Simulation summary

## wet chemical oxidation of the Ge-Si bond in SiGe (cluster model GeH2(OH)-SiH3) by aqueous H2O2, 3 more waters included explicitly, 1 mol dm⁻³ etchant, oxidation proceeds stepwise
LC-ωPBE-D3(BJ)/SMD//B3LYP-D4 results
remark: this method missed its lab check; the change with temperature is unreliable; ωB97M-V's barriers for Ge and SiGe are far above those from measured etch rates
decadic logarithm of the Eyring–Polanyi rate per bond in s⁻¹ at 80 °C with etchant at 1 mol dm⁻³: -7.1

## dimerized Si(100) (2×1) with a monolayer of F, one on each dimer atom, Si atom (bonded to 3 C and N) of intact adsorbed SiMe3(NMe2), adsorbate coverage of 0.85 per nm²
r2SCAN+rVV10 results
d_min(Si–C): 1.86 Å
longest Si–C bond length: 1.87 Å
Si–N bond length: 1.89 Å
vertical distance above the highest heavy atom of the adsorbate-free surface: 1.6 Å

## O vacancy in the vicinity of the a-InGa3Zn2O8/a-Al2O3 interface, 1.7 Å into the amorphous InGa3Zn2O8 from interface 2, total charge +2, reaction: H in the O vacancy + H on a nearby anion → the vacancy + H2
HISS results
remark: one path at one site in one model; an end point may not be fully relaxed; may include a change elsewhere in the stack; the reactants have a lower arrangement; not checked against measurements
forward reaction barrier: 0.07 eV
EFS − EIS: -0.90 eV

## non-crystalline In–Ga–Zn oxide with [In]:[Ga]:[Zn] = 1:3:2, O atom (bonded to 2 Ga and 1 Zn; 3.88 Å from the defect) at interstitial H (charge +1; as a hydroxyl; nearest metals Ga at 2.3 Å, Zn at 2.4 Å, Zn at 2.7 Å, Zn at 2.7 Å and Ga at 3.2 Å)
LAK on r2SCAN geometries results
remark: such values missed their lab check; a learned potential made the glass
C_Q(¹⁷O): 4.32 MHz

## (-111)-oriented monoclinic HfO2 after surface hydroxylation (2.3 × 10¹⁴ terminal and 2.3 × 10¹⁴ bridging OH groups/cm²), C atom (in C8H8O2Ru; bonded to O and Ru; one of 2 alike) of the adsorbed product of the step Ru(chd)(CO)3 → Ru(chd)(CO)2* + CO (chd = 1,3-cyclohexadiene), adsorbate coverage of 0.76 per nm²
PBEsol ΔSCF on r2SCAN+rVV10 geometries results
remark: not checked against measurements; the product may have lower forms
core-level C 1s binding-energy shift (relative to C bonded to O and Ru in gaseous Ru(chd)(CO)3): -1.23 eV

## Si-doped rutile TiO2 (1 Si replacing Ti in 8 formula units), (110) film at +2% biaxial strain, space group P1, the ideal rutile cell's axes a ≤ b, single domain at 0 K and fixed strain
PBEsol results
remark: the same calculation in r2SCAN+rVV10 missed its lab check; functionals disagree on how polar it is; for one orientation of the dopants; the cell is polar, so this may be a frozen ferroelectric's response; undoped rutile TiO2 comes out much too soft
lowest principal value of the static dielectric constant κ: 84.4
middle eigenvalue of ε_static: 121
largest eigenvalue of the static dielectric tensor: 426

## α-Al2O3 in R-3c, C on Al's site next to interstitial H, charge -1, spin 1/2, about C1 symmetry, nucleus: O with 1 C at 1.42 Å and 3 Al at 1.93 to 2.02 Å, 1.42 Å from the atom with the most spin
HSE06 results
remark: this charge is never the stable one
¹⁷O isotropic hyperfine coupling constant: -24.7 MHz
electron–nuclear dipolar coupling constant T for ¹⁷O (A∥ = A_iso + 2T): -11.5 MHz
electric quadrupole interaction constant eQV_zz/h of O-17: -7.77 MHz
EFG asymmetry (Vxx − Vyy)/Vzz: 0.38
Voronoi spin population of the atom: 0.060 electrons
local s-channel spin population (PAW-sphere projection): 0.003 electrons

## gaseous MoCp(CO)2(NO), name: dicarbonyl(cyclopentadienyl)(nitrosyl)molybdenum
r2SCAN-D4//ωB97X-D3(BJ) results
remark: not checked against measurements; the double hybrid and the other functionals disagree
vertical IE: 7.85 eV
adiabatic ionization energy: 7.68 eV

## capture of a free electron by vapor-phase RhCl(CO)2 with dissociation to RhCl(CO)⁻ + CO
PBE0-D3(BJ)//ωB97X-D3(BJ) results
remark: not checked against measurements
thermochemical threshold Eth(0 K): -0.74 eV

## low-density a-InGaZnO4 model with ρ = 4.75 g·cm⁻³, O atom (bonded to 1 In, 1 Ga and 2 Zn; 3.95 Å from the defect) at interstitial H (charge +1; as a hydroxyl; nearest metals Zn at 2.5 Å, In at 2.6 Å, Zn at 2.6 Å, In at 2.8 Å and In at 3.0 Å)
r2SCAN results
remark: not checked against measurements; a learned potential made the glass; without the cell's charged background, about 0.2 eV higher per unit of positive charge; with the core hole its sign may differ
initial-state contribution to the O 1s binding energy shift from the average over O atoms in the defect-free film: 0.34 eV
initial-state ΔBE(O 1s) vs. the same atom without the defect: 0.10 eV

## amorphous SiO2 with 4.1 OH/nm², reaction O-H* + Hf(MeCp)2Me(OMe) → O-Hf(MeCp)2Me* + MeOH (Hf(MeCp)2Me(OMe) = methoxo(methyl)bis(methylcyclopentadienyl)hafnium) at a full inhibitor layer of trimethoxy(propyl)silane (bound by Si(nPr)(OMe)3 + H* → SiC5H13O2* + CH4O; 2.8 per nm²), less one molecule per cell,, surface cell area 1.45 nm², p = 10 Pa
transition-state theory on r2SCAN+rVV10 results
remark: not checked against measurements; a spectator ligand has slipped on or left its metal; one patch of a glass that a learned potential made; the slab has a lower form; with estimated vibrations
log10 of the net rate per site in s⁻¹ at 150 °C, for this reaction in the absence of competing ones: -4.7
log10 of the net rate per site in s⁻¹ at 250 °C, for this reaction in the absence of competing ones: -4.7
log10 of the net rate per site in s⁻¹ at 350 °C, for this reaction in the absence of competing ones: -4.7

## one Ca atom on defect-free freestanding single-layer 1T-SnS2, initial adsorption site, periodic layer of 48 atoms per supercell
HSE06+rVV10 on r2SCAN+rVV10 geometries results
highest occupied molecular orbital (HOMO) energy with respect to the vacuum on the atom's side of the sheet: -5.27 eV
bottom empty electronic level, measured from the vacuum level on the side where the atom sits: -4.08 eV

## CH3 adsorbed on Al/Ni-terminated NiAl(110), 0.94 nm² surface supercell
optB88-vdW//rev-vdW-DF2 results
remark: not checked against measurements
average adsorption energy per adsorbate at a coverage of 1.1 nm⁻² (negative if bound): -1.59 eV
average adsorption energy per adsorbate at a coverage of 7.5 nm⁻² (negative if bound): -1.70 eV
average adsorption energy per adsorbate at a coverage of 8.5 nm⁻² (negative if bound): -1.73 eV
average adsorption energy per adsorbate at a coverage of 9.6 nm⁻² (negative if bound): -1.63 eV
average adsorption energy per adsorbate at a coverage of 10.7 nm⁻² (negative if bound): -1.49 eV

## OH⁻ formation from gaseous ZrF(OH)2 by electron-induced ion-pair dissociation, leaving ZrF(OH)⁺
PBE0-D3(BJ)//ωB97X-D3(BJ) results
remark: not checked against measurements
thermochemical threshold Eth(0 K): 10.66 eV

## gaseous InCl3(NHMe2)
PBE0-D3(BJ) results
In-Cl bond distance, center to ligand: 2.335 Å
In-N bond distance, center to ligand: 2.271 Å
IAO charge on the central In: 0.96 e
QTAIM atomic charge q(In) at the central atom: 1.66 e

## supported Ir_2 cluster on bare α-MoO3(010), without surface reaction
r2SCAN+rVV10 results
remark: this method missed its lab check; an atom lies within the surface
energy of the heaped or upright form less the flat-lying form: 1.88 eV